A substrate-free layer, 3.03 nm thick, parallel to the (0001) plane of hexagonal tantalum nitride TaN (P-6m2, hexagonal) (thickness 21 atomic layers, two Ta-terminated surfaces, T = 300 K, I ∥ [1-100]) was studied in PBEsol on rescaled r2SCAN geometries (remark: not checked against measurements; functionals differ widely on its moments), where its ballistic conductance per width equals 9.55 G₀/nm, its ballistic conductance per cross-sectional area equals 0.245 ×10¹⁵ S/m², its ratio to the bulk's ballistic conductance per area equals 5.29 and its ratio to the bulk's conductivity (at the same constant relaxation time) equals 4.89.
Within PBEsol + non-self-consistent spin-orbit coupling on rescaled r2SCAN geometries, a free-standing 0.81 nm thick (112) film of Pt2Si (I4/mmm) (4 atomic layers, 300 K, current along [1-10]) (remark: not checked against measurements) is found to have a ballistic conductance per width of 5.06 G₀/nm, a ballistic conductance per cross-sectional area of 0.483 ×10¹⁵ S/m², a ratio to the bulk's ballistic conductance per area of 0.937 and a ratio to the bulk's conductivity (at the same constant relaxation time) of 0.596.
Within DFT-r2SCAN, a substrate-free layer, 1.06 nm thick, parallel to the (110) plane of cubic AuAl2 intermetallic (Fm-3m, cubic) (at 300 K, for charge transport in the [1-10] direction in a slab of 5 atomic planes) (remark: not checked against measurements) is found to have a ballistic conductance per width of 9.31 G₀/nm, a ballistic conductance per cross-sectional area of 0.680 ×10¹⁵ S/m², a ratio to the bulk's ballistic conductance per area of 0.954 and a ratio to the bulk's conductivity (at the same constant relaxation time) of 0.745.
A free-standing 0.73 nm thick (110) film of Ta2Si (I4/mcm) (7 atomic layers, both faces Ta-terminated and cut 0.75 Å above the next Si layer, 300 K, current along [1-1-1]) was studied in RPBE on rescaled r2SCAN geometries (remark: not checked against measurements), where its ballistic conductance per width equals 5.38 G₀/nm, its ballistic conductance per cross-sectional area equals 0.568 ×10¹⁵ S/m², its ratio to the bulk's ballistic conductance per area equals 1.28 and its ratio to the bulk's conductivity (at the same constant relaxation time) equals 1.34.
A free-standing 0.68 nm thick (112) film of NbAs (I41md) (6 atomic layers, unlike faces with the top one Nb-terminated, with 3.2 F atoms/nm² adsorbed in an ordered layer on the top face, 300 K, current along [11-1]) was studied in PBEsol on rescaled r2SCAN geometries (remark: not checked against measurements; functionals differ widely on its moments), where its ballistic conductance per width (Fermi level shifted by -0.2 eV) equals 1.52 G₀/nm, its ballistic conductance per width (Fermi level shifted by -0.1 eV) equals 2.68 G₀/nm, its ballistic conductance per width (Fermi level shifted by +0.1 eV) equals 2.53 G₀/nm and its ballistic conductance per width (Fermi level shifted by +0.2 eV) equals 1.93 G₀/nm.
A free-standing 1.78 nm thick (001) film of TiSi2 (Cmcm) (10 atomic layers, 300 K, current along [100]) was studied in RPBE on rescaled r2SCAN geometries (remark: not checked against measurements), where its ballistic conductance per width (Fermi level shifted by -0.2 eV) equals 8.09 G₀/nm, its ballistic conductance per width (Fermi level shifted by -0.1 eV) equals 7.32 G₀/nm, its ballistic conductance per width (Fermi level shifted by +0.1 eV) equals 5.51 G₀/nm and its ballistic conductance per width (Fermi level shifted by +0.2 eV) equals 6.97 G₀/nm.
Within PBEsol + non-self-consistent spin-orbit coupling on rescaled r2SCAN geometries, a substrate-free layer, 0.47 nm thick, parallel to the (112) plane of tetragonal Al3Hf intermetallic (I4/mmm, tetragonal) (TiAl3-type structure, 2 atomic layers, 300 K, conduction along [11-1]) (remark: not checked against measurements) is found to have a ballistic conductance per width of 2.12 G₀/nm, a ballistic conductance per cross-sectional area of 0.351 ×10¹⁵ S/m², a ratio to the bulk's ballistic conductance per area of 0.732 and a ratio to the bulk's conductivity (at the same constant relaxation time) of 0.643.
Within PBEsol + non-self-consistent spin-orbit coupling on rescaled r2SCAN geometries, a substrate-free layer, 0.18 nm thick, parallel to the (100) plane of cubic molybdenum silicide Mo3Si (Pm-3n, cubic) (1 atomic layer, Mo/Si planes on both faces, 300 K, current along the in-plane ⟨100⟩ axis of higher conductance) (remark: not checked against measurements; partly reconstructed from the ideal cut; functionals differ widely on its moments; very sensitive to the Fermi level) is found to have a ballistic conductance per width (Fermi level shifted by -0.2 eV) of 3.37 G₀/nm, a ballistic conductance per width (Fermi level shifted by -0.1 eV) of 1.98 G₀/nm, a ballistic conductance per width (Fermi level shifted by +0.1 eV) of 1.85 G₀/nm and a ballistic conductance per width (Fermi level shifted by +0.2 eV) of 3.55 G₀/nm.